Simulation summary

the interstitial N2 molecule in InGaZnO4 (amorphous, 270 K/ps cooling) (mean of void-adjacent sites) was studied in HISS (remark: a learned potential made the glass; not checked against measurements; a lower hop is often missed; one hop doesn't show how mobile it is), where its lowest single-hop diffusion barrier for N2 (q = 0) equals 2.00 eV.